DFT results

C17H12O5 [P21] by r²SCAN+rVV10 shifted to the HSE06 gap => RI (long-wavelength limit) 1.88, high-frequency dielectric constant 3.54, 589 nm refractive index 1.98, static electronic birefringence 0.416, double refraction for 589 nm light 0.509, Abbe number 10
HgS [Fddd] by r²SCAN+rVV10 shifted to the HSE06 gap => RI (long-wavelength limit) 2.35, high-frequency dielectric constant 5.51, 589 nm refractive index 2.49, static electronic birefringence 0.275, double refraction for 589 nm light 0.538, photon energy at which the direct absorption coefficient reaches 1 μm⁻¹ 1.28 eV [experimental value: HgS (cinnabar): refractive index = 2.905 (at 589 nm, birefringent crystal); HgS (cinnabar, P3121): size of the birefringence = 0.347 (at 589 nm, mean value, natural mineral); HgS (β, cubic, F-43m): electronic permittivity = 11.3]
Fe3Al5O12 [C2/m, monoclinic] by r²SCAN+U shifted to the HSE06 gap => RI (long-wavelength limit) 1.89, high-frequency dielectric constant 3.57, 589 nm refractive index 1.94, static electronic birefringence 0.021, double refraction for 589 nm light 0.026, Abbe number 24
AgSiF6 [P-1, triclinic] by r²SCAN shifted to the HSE06 gap => RI (long-wavelength limit) 1.57, high-frequency dielectric constant 2.47, 589 nm refractive index 1.61, static electronic birefringence 0.211, double refraction for 589 nm light 0.261, Abbe number 17
KMn2InCl8 [C2/m] by r²SCAN+U+rVV10 shifted to the HSE06 gap => RI (long-wavelength limit) 1.77, high-frequency dielectric constant 3.14, 589 nm refractive index 1.81, static electronic birefringence 0.041, double refraction for 589 nm light 0.047, Abbe number 30
Tl2PbI4 [C2/m, monoclinic] by r²SCAN+rVV10 shifted to the HSE06 gap => RI (long-wavelength limit) 2.50, high-frequency dielectric constant 6.25, 589 nm refractive index 2.74, static electronic birefringence 0.088, double refraction for 589 nm light 0.114, photon energy at which the direct absorption coefficient reaches 1 μm⁻¹ 2.77 eV
PbMo2O5(SeO3)2 [P-1] by r²SCAN+rVV10 shifted to the HSE06 gap => RI (long-wavelength limit) 2.15, high-frequency dielectric constant 4.64, 589 nm refractive index 2.24, static electronic birefringence 0.202, double refraction for 589 nm light 0.231, Abbe number 18
Ca2TiO4 [Pnma, orthorhombic] by r²SCAN shifted to the HSE06 gap => RI (long-wavelength limit) 1.82, high-frequency dielectric constant 3.30, 589 nm refractive index 1.85, static electronic birefringence 0.055, double refraction for 589 nm light 0.058, Abbe number 39
Rb2HgSe [Fm-3m, cubic] by r²SCAN+rVV10 shifted to the HSE06 gap => RI (long-wavelength limit) 2.36, high-frequency dielectric constant 5.58, 589 nm refractive index 2.71, Abbe number 3.7, photon energy at which the direct absorption coefficient reaches 1 μm⁻¹ 2.82 eV, calculated absorption onset energy minus bandgap 0.17 eV
Sr5Bi2O2 [P4/mmm, tetragonal] by r²SCAN shifted to the HSE06 gap + spin-orbit coupling => RI (long-wavelength limit) 2.81, high-frequency dielectric constant 7.90, 589 nm refractive index 2.99, static electronic birefringence 0.297, double refraction for 589 nm light 0.035, photon energy at which the direct absorption coefficient reaches 1 μm⁻¹ 0.86 eV
C8H4F3N [P2_1/c, monoclinic] by r²SCAN+rVV10 shifted to the HSE06 gap => RI (long-wavelength limit) 1.72, high-frequency dielectric constant 2.95, 589 nm refractive index 1.76, static electronic birefringence 0.333, double refraction for 589 nm light 0.376, Abbe number 21
NaAl(CO3)(OH)2 [Imma, orthorhombic] by r²SCAN shifted to the HSE06 gap => RI (long-wavelength limit) 1.53, high-frequency dielectric constant 2.35, 589 nm refractive index 1.54, static electronic birefringence 0.113, double refraction for 589 nm light 0.120, Abbe number 73 [experimental value: refractive index = 1.53 (dawsonite)]
K2ZrS3 [Cmcm, orthorhombic] by r²SCAN+rVV10 shifted to the HSE06 gap => RI (long-wavelength limit) 2.11, high-frequency dielectric constant 4.47, 589 nm refractive index 2.26, static electronic birefringence 0.145, double refraction for 589 nm light 0.271, photon energy at which the direct absorption coefficient reaches 1 μm⁻¹ 2.56 eV
K2YIO6 [Fm-3m] by r²SCAN shifted to the HSE06 gap => RI (long-wavelength limit) 1.81, high-frequency dielectric constant 3.26, 589 nm refractive index 1.83, Abbe number 47, photon energy at which the direct absorption coefficient reaches 1 μm⁻¹ 5.55 eV, calculated absorption onset energy minus bandgap 1.30 eV
CsV3O6(SeO3)2 [P6_3, hexagonal] by r²SCAN shifted to the HSE06 gap => RI (long-wavelength limit) 2.09, high-frequency dielectric constant 4.38, 589 nm refractive index 2.17, static electronic birefringence 0.275, double refraction for 589 nm light 0.308, Abbe number 19
NpFe4P12 [Im-3] by r²SCAN shifted to the HSE06 gap => RI (long-wavelength limit) 4.39, high-frequency dielectric constant 19.3, 589 nm refractive index 4.81, photon energy at which the direct absorption coefficient reaches 1 μm⁻¹ 0.81 eV, calculated absorption onset energy minus bandgap 0.18 eV, photon energy at which the direct absorption coefficient reaches 10 μm⁻¹ 1.45 eV